bare amorphous InGaZnO4, surface Zn atom (bonded to 4 O; 1.4 Å below the adsorbate-free surface's top heavy atom) beside reacted SiH2I2 (split into H2ISi (on O) and I (on Zn)), coverage 0.86 per nm² by r²SCAN on r²SCAN+rVV10 geometries (remark: one small patch, and a learned potential made the glass; other products may be lower) => Bader charge of Zn (ground state) 1.30 e, Bader charge of Zn (with the core hole, counting its charge) 1.89 e
bare wurtzite ZnO(10-10), surface Zn atom (bonded to 3 O, and to N of the adsorbate; level with the adsorbate-free surface's top heavy atom; Zn-O 1.91 to 2.01 Å, Zn-adsorbate N 2.04 Å) beside the adsorbed product of the step Hf(NMe2)4 → Hf(NMe2)3* + NMe2*, coverage 0.75 per nm² by r²SCAN on r²SCAN+rVV10 geometries (remark: the product may have lower forms) => Bader charge of Zn (ground state) 1.25 e, Bader charge of Zn (with the core hole, counting its charge) 1.82 e